First-principles data

When C5H3At2N [Fmm2, no. 42] is calculated with BEEF-vdW (remark: without LO-TO splitting), the highest optical phonon frequency at Γ is 3171 1/cm.
When Mn2O6Y [P-31m, no. 162] is calculated with PET-OMat-S (machine-learned potential) (remark: without LO-TO splitting), the highest optical phonon frequency at Γ is 656 1/cm.
We ran PET-OMat-S (machine-learned potential) on CuNb7 [I4/mmm, no. 139] (remark: without LO-TO splitting) and found that its highest optical phonon frequency at Γ is 218 1/cm.
We ran PBEsol on Br5ClCs2Zr [I4mm, no. 107] (remark: without LO-TO splitting) and found that its highest optical phonon frequency at Γ is 299 1/cm.
We ran MACE-MPA-0 (machine-learned potential) on Cd3PbS2Te2 [R3m, no. 160] (remark: without LO-TO splitting) and found that its highest optical phonon frequency at Γ is 219 1/cm.
When Mg2Pb5S5Se2 [R3m, no. 160] is calculated with PET-OMAD-S (machine-learned potential) (remark: without LO-TO splitting), the highest optical phonon frequency at Γ is 293 1/cm.
When V7W5 [Cmmm, no. 65] is calculated with PET-OMat-S (machine-learned potential) (remark: without LO-TO splitting), the highest optical phonon frequency at Γ is 289 1/cm.
When La4PdPS2 [P2/m] is calculated with PET-OMat-S (machine-learned potential) (remark: without LO-TO splitting), the highest optical phonon frequency at Γ is 258 1/cm.
When aluminum orthoarsenate (AlAsO4) [Cmcm, no. 63] is calculated with SevenNet-l3i5 (machine-learned potential) (remark: without LO-TO splitting), the highest optical phonon frequency at Γ is 891 1/cm.
When Ag3Co4 [R-3m, no. 166] is calculated with EAM (force field) (remark: without LO-TO splitting), the highest optical phonon frequency at Γ is 272 1/cm.
When hexagonal tripotassium bismuthide [P63/mmc, no. 194] is calculated with LDA (remark: without LO-TO splitting), the highest optical phonon frequency at Γ is 135 1/cm.
We ran PBEsol on C2GaW3 [P63/mmc, no. 194] (remark: without LO-TO splitting) and found that its highest optical phonon frequency at Γ is 663 1/cm.
When monostrontium ruthenate (SrRuO3) [P21/m, no. 11] is calculated with PBEsol (remark: without LO-TO splitting), the highest optical phonon frequency at Γ is 726 1/cm.
We ran PBEsol on AlCu4GaMnZn [P4/mmm, no. 123] (remark: without LO-TO splitting) and found that its highest optical phonon frequency at Γ is 303 1/cm.
When Au3In3Pd2 [P-62m, no. 189] is calculated with MACE-MPA-0 (machine-learned potential) (remark: without LO-TO splitting), the highest optical phonon frequency at Γ is 158 1/cm.
When YFeC2 [Amm2] is calculated with PBEsol (remark: without LO-TO splitting), the highest optical phonon frequency at Γ is 1213 1/cm.
We ran PET-OMat-S (machine-learned potential) on CeCoRu [Imma, no. 74] (remark: without LO-TO splitting) and found that its highest optical phonon frequency at Γ is 256 1/cm.
We ran PET-OMat-S (machine-learned potential) on NbRu7 [Fm-3m] (remark: without LO-TO splitting) and found that its highest optical phonon frequency at Γ is 192 1/cm.
We ran PET-MAD-S 1.6 (machine-learned potential) on CaH6MgSr [P3m1, no. 156] (remark: without LO-TO splitting) and found that its highest optical phonon frequency at Γ is 1382 1/cm.
When As4PSc5 [Immm, no. 71] is calculated with PET-MAD-S 1.6 (machine-learned potential) (remark: without LO-TO splitting), the highest optical phonon frequency at Γ is 296 1/cm.
We ran EAM (force field) on Cu3Mg [Pm-3m, no. 221] (remark: without LO-TO splitting) and found that its highest optical phonon frequency at Γ is 340 1/cm.
We ran PET-MAD-S 1.6+D3(BJ) (machine-learned potential) on C38H22 [P21/c] (at 1 GPa) (remark: without LO-TO splitting) and found that its highest optical phonon frequency at Γ is 3204 1/cm.
We ran rVV10 on C11H6ClO3P [P-1, no. 2] (P = 4.5 GPa) (remark: without LO-TO splitting) and found that its highest optical phonon frequency at Γ is 3226 1/cm.
We ran PBEsol on Cu2Ta [Immm, no. 71] (remark: without LO-TO splitting) and found that its highest optical phonon frequency at Γ is 215 1/cm.
We ran PBEsol on Cr6GaP [Pm-3, no. 200] (remark: without LO-TO splitting) and found that its highest optical phonon frequency at Γ is 365 1/cm.
When C8H18N2O4 [C2/m] (at 4 GPa) is calculated with r2SCAN+D3(BJ) (remark: without LO-TO splitting), the highest optical phonon frequency at Γ is 3184 1/cm.
When Cs2LiIrO6 [Fm-3m] is calculated with PBEsol (remark: without LO-TO splitting), the highest optical phonon frequency at Γ is 736 1/cm.
We ran EAM (force field) on AuNi2Pd9 [P4/mmm, no. 123] (remark: without LO-TO splitting) and found that its highest optical phonon frequency at Γ is 220 1/cm.
We ran MACE-MPA-0 (machine-learned potential) on La3MgO [Pm-3m, no. 221] (remark: without LO-TO splitting) and found that its highest optical phonon frequency at Γ is 215 1/cm.
We ran PET-MAD-S 1.6 (machine-learned potential) on Al4GaSb5 [I-4, no. 82] (remark: without LO-TO splitting) and found that its highest optical phonon frequency at Γ is 307 1/cm.
We ran MACE-MPA-0 (machine-learned potential) on Al3PtAu2 [P4/mmm] (remark: doubtful: it relaxed to a cell whose proportions differ from the given one's by over 8%; without LO-TO splitting) and found that its highest optical phonon frequency at Γ is 271 1/cm.
We ran SevenNet-l3i5 (machine-learned potential) on CGa2Mo2 [P63/mmc, no. 194] (remark: without LO-TO splitting) and found that its highest optical phonon frequency at Γ is 577 1/cm.